{"compound": "titanium disulfide", "space_group": "R3m", "method": "r²SCAN+rVV10", "net spin moment [μB/atom]": 0.0}
{"compound": "Mg₁₆Ge₇Si₈CN₃₂", "space_group": "P1", "method": "r²SCANh", "net spin moment [μB/atom]": 0.0}
{"compound": "Sn15RuTe16", "space_group": "R3m", "method": "r²SCAN+rVV10", "net spin moment [μB/atom]": 0.0}
{"compound": "thorium titanate", "space_group": "C2/c", "method": "DFT (r2SCAN)", "net spin moment [μB/atom]": 0.0}